Simulation summary

lithium hydride [Fm-3m]
functional: DFT (r2SCAN)
mean longitudinal optical phonon energy: 139 meV

Dy2OS2 [P21/c]
functional: DFT (r2SCAN)
mean longitudinal optical phonon energy: 44 meV

AlCdSbSe [R3m]
functional: r2SCAN+rVV10 and r2SCAN
mean longitudinal optical phonon energy: 26 meV

In<sub>2</sub>La<sub>2</sub>BaS<sub>7</sub> [Pbam]
functional: DFT (r2SCAN)
mean longitudinal optical phonon energy: 27 meV

Sb<sub>4</sub>O<sub>5</sub>Br<sub>2</sub> [P2<sub>1</sub>/c]
functional: DFT (r2SCAN)
mean longitudinal optical phonon energy: 32 meV

2H-MoSe2 [P63/mmc]
functional: r2SCAN+rVV10 and r2SCAN
mean longitudinal optical phonon energy: 37 meV

anti-K2NiF4-type Ca<sub>4</sub>As<sub>2</sub>O
functional: DFT (r2SCAN)
mean longitudinal optical phonon energy: 32 meV

BaIn2O4 [P21/m]
functional: DFT (r2SCAN)
mean longitudinal optical phonon energy: 55 meV

Sr<sub>3</sub>SiO [Imma]
functional: r2SCAN+rVV10 and r2SCAN
mean longitudinal optical phonon energy: 32 meV

AlSiAsS [P3m1]
functional: r2SCAN+rVV10 and r2SCAN
mean longitudinal optical phonon energy: 51 meV

Al<sub>2</sub>Zn<sub>3</sub>SeS<sub>5</sub> [R3]
functional: DFT (r2SCAN)
mean longitudinal optical phonon energy: 40 meV

Al<sub>2</sub>MgGeN<sub>4</sub> [I-42m]
functional: DFT (r2SCAN)
mean longitudinal optical phonon energy: 104 meV